At the r2SCAN+D4 level, C2HCl5 (space group Pnma) (at 1.5 GPa) shows a conduction-band effective mass of 2.04 mₑ.
According to HLE17, RuAgF6 (space group R-3) (remark: doubtful) has a conduction-band effective mass of 5.23 mₑ.
According to GFN1-xTB (tight binding), 3C-SiC (space group F-43m) (-1% biaxial strain in the (111) plane) has a conduction-band effective mass of 0.42 mₑ. In experiments on unstrained SiC (zincblende, F-43m), the electron mass is 0.31 m_e.
According to LDA, XeF2 (space group I4/mmm) (+1.5% uniaxial strain along [001], other dimensions held) has a conduction-band effective mass of 1.20 mₑ.
According to r²SCAN, Li8SnPbO8 (space group Amm2) has a conduction-band effective mass of 0.60 mₑ.
According to r²SCAN, epsilon-In2S3 (-0.5% uniaxial strain along [11-20]) has a conduction-band effective mass of 0.10 mₑ.
According to r2SCAN+D3(BJ), C4H6O2 (space group Fdd2) (at 8 GPa) has a conduction-band effective mass of 1.33 mₑ.
According to r²SCAN, BaSi7P10 (space group P1) (-0.8% biaxial strain in the (001) plane) has a conduction-band effective mass of 0.34 mₑ.
According to SCAN, HCl (space group Pnma) has a conduction-band effective mass of 0.50 mₑ.
At the rev-vdW-DF2 level, Zr2SnS6 (space group P-3m1) (-2.4% biaxial strain in the (0001) plane) shows a conduction-band effective mass of 0.47 mₑ.
At the HSE06+D3(BJ) level, Nb2Re2S7Te (space group Pm) shows a conduction-band effective mass of 0.56 mₑ.
According to r²SCAN, Sc2In2As3F3 (space group C2) has a conduction-band effective mass of 0.22 mₑ.
According to AM05, K5BiO5 (space group C2/m) has a conduction-band effective mass of 0.51 mₑ.
At the HLE17 level, C2H6Hg (space group P2_1/c) (at 1.5 GPa) shows a conduction-band effective mass of 0.87 mₑ.
According to r²SCAN, HfSeH2 (space group R3m) (remark: doubtful) has a conduction-band effective mass of 0.32 mₑ.
At the PBEsol level, CdPb4Se5 (space group I4/mmm) (+1% biaxial strain in the (110) plane) (remark: doubtful: the gap is so narrow that the bands may be inverted) shows a conduction-band effective mass of 0.20 mₑ.